Calculated properties

LaRh₂Ge₇ (Cmcm)
functional: r²SCAN
density: 7.14 g cm⁻³
energy relative to competing phases: 130 meV per atom
E_coh per atom: 4.58 eV atom⁻¹
density of states at the Fermi level: 0.32 per eV per atom

TlSe-type KInS₂ (I4/mcm)
functional: r2SCAN+rVV10
density: 3.64 g cm⁻³
energy relative to competing phases: 9 meV per atom
E_coh per atom: 3.58 eV atom⁻¹

L10 TiGa
functional: PBEsol
density: 6.47 g cm⁻³
density of states at the Fermi level: 0.68 per eV per atom

BaIn2Pb2 (I4/mmm)
functional: r²SCAN
density: 7.79 g cm⁻³
energy relative to competing phases: 13 meV per atom
E_coh per atom: 2.94 eV atom⁻¹
density of states at the Fermi level: 0.30 per eV per atom

CsCo₂TaSe₆ (Cm), treated as non-magnetic
functional: r²SCAN
density: 5.41 g cm⁻³
E_coh per atom: 4.06 eV atom⁻¹

ordered Mg₀.₅Zn₀.₅ (Fd3̄m)
functional: r²SCAN
density: 4.33 g cm⁻³
E_coh per atom: 1.55 eV atom⁻¹
density of states at the Fermi level: 0.307 per eV per atom

LiYMo₃O₈ (P3m1)
functional: LDA
density: 5.88 g cm⁻³
lab value: density 5.72 g/cm³ (powder)

Ti₃NbPb₂C₂ (P3m1)
functional: r²SCAN
density: 8.88 g cm⁻³
energy relative to competing phases: 23 meV per atom
E_coh per atom: 5.77 eV atom⁻¹
density of states at the Fermi level: 0.61 per eV per atom